Computed values

AgMgGaSe₃ [#8] by a photovoltaic cell's simulation (drift-diffusion, with HSE06's gap and AMSET on r²SCAN's bands) => monochromatic cell efficiency η at 520 nm 27.6 %, fill factor under 520 nm laser illumination 79 %, short-circuit current per unit incident power under 520 nm laser illumination 407 mA/W, Voc (520 nm laser) 0.85 V
LuFeB₄ [#55] by r2SCAN => rigidity modulus 198 GPa, Young's modulus 451 GPa
Sc₃P₂ [#62] by PBEsol => rigidity modulus 59 GPa, Young's modulus 150 GPa
Sc₆Ni₂Si [#71] by PBEsol => total magnetic moment per atom 0.0 μB per atom
ZrNi₄As₂(201) slab [#136] by r2SCAN => E_vac − EF 4.5 eV
Cs₃Mg₂H₇ [#11] by r2SCAN (remark: the crystal is unstable) => H₂ release energy 0.91 eV per molecule
MgZn₂S₃ [#36] by the RPA on the volume (on r²SCAN's orbitals) => V0 (RPA) 20.58 Å³ per atom
ordered InAs₀.₂₅P₀.₇₅ [#38] by r²SCAN+rVV10 => total magnetic moment per atom 0.0 μB per atom
orthorhombic calcium hafnate by r2SCAN => bulk modulus B 170 GPa
Ti₄Ni₂As₃ [#38] by r2SCAN => cell volume per atom 14 Å³ per atom
SrV4O10 [P-1] by r²SCAN+U => mass density 3.89 g/cm³, formation energy ΔEcp relative to the most competing phases -8 meV/atom
MgGa₂SiN₄(101) slab [#121] by r2SCAN => surface energy per unit area 2.6 J m-2